{"formula": "hydroxylated w-ZnO(0001) with a bridging OH coverage of 5.6 nm⁻²", "case": "surface Zn atom (bonded to 3 O, and to C and Zn of the adsorbate; 1.2 Å below the adsorbate-free surface's top heavy atom) beside intact adsorbed ZnEt2, θ = 0.92 nm⁻²", "xc": "r2SCAN ΔSCF on r2SCAN+rVV10 geometries", "remark": "its lab check passed, but had no case like this; the slab has an unscreened polarization field; the slab's own field lowers the top's lines by roughly 0.2 eV against the substrate's; at best metastable, as a reacted form is lower; a bond of the surface opens", "Zn 2p3/2 BE shift from the substrate signal [eV]": 0.68, "initial-state contribution to the Zn 2p3/2 core-level shift relative to the substrate peak [eV]": 0.79}